Calculated properties

According to r2SCAN, the (021) face of Al2LiN6TaW2 (Cmc21) (remark: perhaps lowered by a distortion) has a surface formation energy of 2.3 J/m2.
At the r²SCAN+rVV10 level, the (210) face of half-Heusler PtSbSc shows a surface formation energy of 1.7 J/m2.
According to r2SCAN, the (001) face of Ni2Pd3Pt5 (P4/mmm) has a surface formation energy of 1.8 J/m2.
At the r²SCAN+rVV10 level, the (118) surface of Mg5Te4S (I-4m2) shows a surface formation energy of 0.6 J/m2.
According to r2SCAN, the (213) face of GaO4Zn3 (I-42m) has a surface formation energy of 0.7 J/m2.
According to r2SCAN, the (110) face of zircon-type O4SiZr has a surface formation energy of 1.4 J/m2.
According to r2SCAN, the (010) face of Ag2O4SiZn (Pc) has a surface formation energy of 0.6 J/m2.
At the r²SCAN+rVV10 level, the (001) surface of Ta11W5Sn (P4/nmm) shows a surface formation energy of 0.5 J/m2.